First-principles data

| Compound | Symmetry | System | Method | Remark | Directionally averaged hole effective mass (harmonic mean) [m0] |
|---|---|---|---|---|---|
| rhombohedral SrPbO$_{3}$ (strontium plumbate) | R$\bar{3}$c, rhombohedral | - | MS-B86bl | doubtful | 0.974 |
| trigonal FrCsNaSb (francium cesium sodium antimonide) | P$\bar{3}$m1, trigonal | - | LAK | - | 2.414 |
| monoclinic LuHOSe | P2$_{1}$/m, monoclinic | - | EV93 | doubtful | 0.822 |
| rhombohedral ZrTeFI | R3m, rhombohedral | - | HLE17 | - | 1.154 |
| LiCdInTe2Se | P1 | P1 order with 56% unlike pairs | vdW-DF-cx | doubtful | 0.323 |
| CSe2 | P42/mnm | at 2 GPa | LDA | doubtful | 0.523 |
| hexagonal ordered Cs$_{2}$KSb$_{0.5}$P$_{0.5}$ | P$\bar{6}$m2, hexagonal | +2% [0001] uniaxial strain | r2SCAN | doubtful | 1.626 |
| tetragonal As$_{2}$OS$_{2}$ | P4/nmm, tetragonal | - | HISS | doubtful: the gap is so narrow that the bands may be inverted | 0.026 |
| monoclinic Mg$_{2}$SnO$_{4}$ (magnesium orthostannate) | C2/m, monoclinic | +1.5% [100] uniaxial strain | MVS | - | 2.222 |
| titanite-type CaGe$_{2}$O$_{5}$ | C2/c, monoclinic | at a pressure of 8 GPa | MVS | - | 2.613 |
| CaNb2O6 | C2/m | - | LDA | - | 1.250 |
| C8H22N2O20 | P-1 | at 1.5 GPa | r²SCAN+D3(BJ) | doubtful: the cell's symmetry or starting geometry may have kept it from a lower structure | 2.817 |